Simulation summary

compound, system, theory, remark, result
a free-standing (010) film of 6 cation layers cut from polar orthorhombic (Pca21) HfO2, "polar axis c, with 1 HCl taken up on each face per 26 Å² cell", LDA on r²SCAN+rVV10 geometries, not checked against measurements, "E_surf (mean of both faces, relative to the crystal and free HCl at 0 K) 0.73 J/m2; E − E_ref (ref.: bulk monoclinic P21/c with isolated HCl at 0 K) 249.1 meV per cation; energy of the uncleaved crystal above the bulk monoclinic phase (space group P21/c) 48.6 meV per cation; adsorption energy per HCl relative to the bare film (negative if favorable) -2.298 eV"
freestanding (111)-oriented monoclinic ZrO2 (P21/c) thin film with a thickness of 8 cation layers, clean slab, one-shot HSE06 on r²SCAN+rVV10 orbitals and geometries, not checked against measurements, E_surf (mean of both faces) 1.24 J/m2; energy difference E − E_m (m: bulk monoclinic P21/c phase) 239.5 meV per cation